Within rev-vdW-DF2, the band of the O-H stretch of weakly hydrogen-bonded OH bonded to Si (the higher in wavenumber of 2 such; one mode per cell) at the reacting site before the step O-HfBr3* + NH3 → O-HfBr2(NH2)* + HBr (earlier: HfBr4 binds at O-H and loses Br as HBr) on α-cristobalite SiO2(101) with 4.9 single silanols per nm² (1.6 nm² cell) (remark: such values missed their lab check in r2SCAN+rVV10) is found to have an ω_harm of 3643 cm⁻¹.